## hydroxylated monoclinic HfO2(001) surface (7.6 bridging OH/nm²), surface O atom (bonded to 2 Hf, and to Zr of the adsorbate; 0.5 Å below the adsorbate-free surface's top heavy atom; one of 2 alike) beside the adsorbed product of the step O-H* + ZrCp(NMe2)3 → O-Zr(C5H5)(NMe2)2* + HNMe2, adsorption density 0.95 nm⁻²
r²SCAN+rVV10 results
remark: the product may have lower forms
shortest O–Hf bond length: 2.08 Å
distance from O to its farthest bonded Hf neighbor: 2.15 Å
O(surface)-Zr(adsorbate) bond distance: 2.15 Å